compound  symmetry  method  result
Sr7Bi3O2  I4/mmm  PBEsol + spin-orbit coupling  plasma energy ħω_p 1.9 eV; vF,rms 0.34 ×10⁶ m/s; spin-summed Fermi-level DOS 0.37 per eV per atom; total e–ph coupling constant 0.28; electron-phonon coupling parameter for transport 0.31; phonon energy at which the cumulative transport electron-phonon coupling reaches half its total 9.1 meV
HfZr2N  Cmc21  PBEsol + spin-orbit coupling  plasma energy ħω_p 2.6 eV; vF,rms 0.25 ×10⁶ m/s; spin-summed Fermi-level DOS 0.74 per eV per atom; total e–ph coupling constant 0.37; electron-phonon coupling parameter for transport 0.39; phonon energy at which the cumulative transport electron-phonon coupling reaches half its total 20 meV
ZrTi2N  Cmmm  r2SCAN  plasma energy ħω_p 3.5 eV; vF,rms 0.44 ×10⁶ m/s; logarithmic average phonon frequency ω_log 29 meV; Allen–Dynes root-mean-square phonon frequency ω2 38 meV; electron-phonon coupling constant λ times mean square phonon energy 330 meV²; energy below which phonons contribute 50% of the EPC constant λ 28 meV
La3Ga4Cl  I4/mcm  r2SCAN  plasma energy ħω_p 2.6 eV; vF,rms 0.44 ×10⁶ m/s; logarithmic average phonon frequency ω_log 14 meV; Allen–Dynes root-mean-square phonon frequency ω2 15 meV; electron-phonon coupling constant λ times mean square phonon energy 71 meV²; energy below which phonons contribute 50% of the EPC constant λ 13 meV
HfAl4C4  P-3m1  r2SCAN  plasma energy ħω_p 1.7 eV; vF,rms 0.39 ×10⁶ m/s; logarithmic average phonon frequency ω_log 33 meV; Allen–Dynes root-mean-square phonon frequency ω2 47 meV; electron-phonon coupling constant λ times mean square phonon energy 580 meV²; energy below which phonons contribute 50% of the EPC constant λ 43 meV
Sc2Ni3Si  P63/mmc  r2SCAN  a-axis plasma energy 2.4 eV; plasma energy along the c axis 4.2 eV
Y2BiSb  R-3m  r2SCAN  plasma energy ħω_p 2.1 eV; vF,rms 0.69 ×10⁶ m/s; spin-summed Fermi-level DOS 0.11 per eV per atom; total e–ph coupling constant 0.10; electron-phonon coupling parameter for transport 0.10; phonon energy at which the cumulative transport electron-phonon coupling reaches half its total 18 meV
Co2AlSi2  P-3m1  r2SCAN  plasma energy ħω_p 4.5 eV; vF,rms 0.58 ×10⁶ m/s; logarithmic average phonon frequency ω_log 30 meV; Allen–Dynes root-mean-square phonon frequency ω2 34 meV; electron-phonon coupling constant λ times mean square phonon energy 190 meV²; energy below which phonons contribute 50% of the EPC constant λ 32 meV
Co2Ni  P-3m1  PBEsol  ωp for majority-spin electrons 5.3 eV; majority-spin DOS at EF 0.16 per eV per atom; majority-spin electron–phonon coupling constant λ 0.061; transport e-ph coupling strength of majority-spin electrons 0.058; ħω_p (minority spin) 3.8 eV; minority-spin DOS at EF 0.69 per eV per atom
TcSi  P213  r2SCAN  plasma energy ħω_p 3.2 eV; vF,rms 0.28 ×10⁶ m/s; logarithmic average phonon frequency ω_log 21 meV; Allen–Dynes root-mean-square phonon frequency ω2 25 meV; electron-phonon coupling constant λ times mean square phonon energy 370 meV²; energy below which phonons contribute 50% of the EPC constant λ 21 meV
LaNi2Al3  Cmcm  r2SCAN  plasma energy ħω_p 3.3 eV; vF,rms 0.41 ×10⁶ m/s; logarithmic average phonon frequency ω_log 18 meV; Allen–Dynes root-mean-square phonon frequency ω2 23 meV; electron-phonon coupling constant λ times mean square phonon energy 120 meV²; energy below which phonons contribute 50% of the EPC constant λ 17 meV
Pd7Ga3  C2/m  r2SCAN  plasma energy ħω_p 3.9 eV; vF,rms 0.54 ×10⁶ m/s; spin-summed Fermi-level DOS 0.29 per eV per atom; total e–ph coupling constant 0.25; electron-phonon coupling parameter for transport 0.25; phonon energy at which the cumulative transport electron-phonon coupling reaches half its total 11 meV
Ti2Rh  I4/mmm  r2SCAN  a-axis plasma energy 4.3 eV; plasma energy along the c axis 3.2 eV
TiIrPtZn  I-4m2  r2SCAN  a-axis plasma energy 2.9 eV; plasma energy along the c axis 8.1 eV
W6Ni6C  Fd-3m  r2SCAN  plasma energy ħω_p 2.3 eV; vF,rms 0.17 ×10⁶ m/s; logarithmic average phonon frequency ω_log 20 meV; Allen–Dynes root-mean-square phonon frequency ω2 25 meV; electron-phonon coupling constant λ times mean square phonon energy 200 meV²; energy below which phonons contribute 50% of the EPC constant λ 18 meV
Mg3PdAg2  P4/mmm  r2SCAN  plasma energy ħω_p 7.9 eV; vF,rms 1.17 ×10⁶ m/s; spin-summed Fermi-level DOS 0.30 per eV per atom; total e–ph coupling constant 0.23; electron-phonon coupling parameter for transport 0.24; phonon energy at which the cumulative transport electron-phonon coupling reaches half its total 10 meV
Ta2Se  P4/nmm  PBEsol + spin-orbit coupling  plasma energy ħω_p 2.3 eV; vF,rms 0.22 ×10⁶ m/s; logarithmic average phonon frequency ω_log 13 meV; Allen–Dynes root-mean-square phonon frequency ω2 15 meV; electron-phonon coupling constant λ times mean square phonon energy 160 meV²; energy below which phonons contribute 50% of the EPC constant λ 13 meV
Pt2Al3  P-3m1  PBEsol + spin-orbit coupling  plasma energy ħω_p 5.2 eV; vF,rms 0.96 ×10⁶ m/s; spin-summed Fermi-level DOS 0.18 per eV per atom; total e–ph coupling constant 0.17; electron-phonon coupling parameter for transport 0.17; phonon energy at which the cumulative transport electron-phonon coupling reaches half its total 17 meV
Zr5SiSb3  P63/mcm  PBEsol + spin-orbit coupling  plasma energy ħω_p 2.4 eV; vF,rms 0.32 ×10⁶ m/s; spin-summed Fermi-level DOS 0.42 per eV per atom; total e–ph coupling constant 0.28; electron-phonon coupling parameter for transport 0.28; phonon energy at which the cumulative transport electron-phonon coupling reaches half its total 18 meV
Y4Ag3Al  P4/mmm  r2SCAN  plasma energy ħω_p 3.7 eV; vF,rms 0.44 ×10⁶ m/s; spin-summed Fermi-level DOS 0.66 per eV per atom; total e–ph coupling constant 0.47; electron-phonon coupling parameter for transport 0.51; phonon energy at which the cumulative transport electron-phonon coupling reaches half its total 7.9 meV
Cu3Sn  P63/mmc  r2SCAN  a-axis plasma energy 7.4 eV; plasma energy along the c axis 7.4 eV
DyPt4In4  P63/mmc  r2SCAN  plasma energy ħω_p 5.1 eV; vF,rms 0.74 ×10⁶ m/s; spin-summed Fermi-level DOS 0.37 per eV per atom; total e–ph coupling constant 0.32; electron-phonon coupling parameter for transport 0.33; phonon energy at which the cumulative transport electron-phonon coupling reaches half its total 10 meV
TbNiGe3  Cmmm  r2SCAN  a-axis plasma energy 4.9 eV; plasma frequency along the b axis 2.5 eV; plasma energy along the c axis 4.6 eV
Pr3Ni4Ge4  Immm  r2SCAN  a-axis plasma energy 4.2 eV; plasma frequency along the b axis 3.8 eV; plasma energy along the c axis 2.8 eV